formula & space group & functional & bulk modulus B [GPa] \\
\hline
CoCu2Ni & Cm & PET-OMat-S (machine-learned potential) & 170 \\
AgAu & P4/mmm & r²SCAN+rVV10 & 141 \\
MgCd2HgTe4 & Cm & PBEsol & 40 \\
TiHfTaNbO8 & P-1 & SevenNet-0 (machine-learned potential) & 195 \\
TiSn3S8 & R-3m & PET-OMat-S (machine-learned potential) & 38 \\
GeIn4O14Si3 & R-3m & SevenNet-0+D3(BJ) (machine-learned potential) & 221 \\
Fe2CoAl & P4/mmm & PBEsol & 182 \\
Bi3SbSeTe5 & Cm & SevenNet-l3i5+D3(BJ) (machine-learned potential) & 37 \\
CNTaV & Cm & MACE-MPA-0 (machine-learned potential) & 301 \\
Mo3S4Te2 & Cm & MACE-MPA-0+D3(BJ) (machine-learned potential) & 65 \\
Cd10SSe8Te & C222 & PET-MAD-S 1.6+D3(BJ) (machine-learned potential) & 50 \\
ZrWSi & Ima2 & MACE-MPA-0 (machine-learned potential) & 190 \\